DFT results

Ga3SeS2 (space group P-1) | PET-OMat-S+D3(BJ) (machine-learned potential) | cell volume per atom: 22.6 A^3/atom
CaAsPN4 (space group Cc) | r2SCAN meta-GGA | orientationally averaged effective hole mass (harmonic average): 1.657 m_0 | max. Γ phonon freq. (computed cell): 1058 cm⁻¹ | energy of mixing ΔE_mix (reference states: CaP2N4 and CaAs2N4, both in space group Cc): 11.55 meV atom⁻¹
Sr4CoCuAg2N2 (space group I4/mmm) | HISS | lowest optical phonon frequency at Γ (imaginary shown as negative): 25.54 cm⁻¹
InGaCaS4 (space group P4/nbm) | SevenNet-0 (machine-learned potential) | cell volume per atom: 23.8 A^3/atom